Compound & Space group & Case & Functional & Remark & Result & experiment \\
\hline
MgTiRuIr & F-43m, #216 & biaxially strained by +1% in the (111) plane & PBEsol & - & lowest zone-center optical phonon frequency (negative if imaginary) 155.1 cm⁻¹ & - \\
D022 tantalum trialuminide & I4/mmm, #139 & under biaxial strain of -1.5% in the (100) plane, other dimensions fixed & r2SCAN & - & lowest zone-center optical phonon frequency (negative if imaginary) 173.5 cm⁻¹ & - \\
TiP2O6F2 & P-3m1 & +0.75% biaxial strain in the (0001) plane & HSE06+D3 & - & lowest zone-center optical phonon frequency (negative if imaginary) 39.28 cm⁻¹ & - \\
LaHfNbO6 & P-31c, #163 & - & r2SCAN & - & enthalpy of formation -3.48 eV/atom & - \\
rubidium zinc chloride (Rb2ZnCl4) & I4/mmm, #139 & - & BEEF-vdW & - & computed minimum direct band gap 3.403 eV & - \\
HfSiC2 & P3m1, #156 & ε_[0001] = +1%, uniaxial & MN12-SX & - & computed minimum direct band gap 2.036 eV & - \\
CaLaPt2Zn2 & P-3m1, #164 & - & PBEsol & doubtful & electronic DOS in a window of about ±0.2 eV centered on the Fermi energy 0.540 states/eV per atom & - \\
HfBC & P6_3/mmc, #194 & - & r2SCAN & - & out-of-plane (c-axis) ρλ product 6.344 10⁻¹⁶ Ω m² & - \\
V2CGe & R3m, #160 & - & PBEsol & - & electron-phonon resistivity at 300 K 21.0 μΩ·cm & V2CGe (P63/mmc): resistivity = 36 μΩ cm (300 K) \\
SiGe4C & P3m1, #156 & P = 3 GPa & HSE06 & without LO-TO splitting & top zone-centre optical mode 676 cm⁻¹ & - \\
Cs2Sn2Cl5I & Amm2, #38 & biaxially strained by -2% in the (001) plane & HSE06 & - & lowest zone-center optical phonon frequency (negative if imaginary) -47.46 cm⁻¹ & - \\
Rb2Mg3SiAs4 & C222, #21 & - & PET-OMat-S (machine-learned potential) & - & volume 27.9 Å3/atom & - \\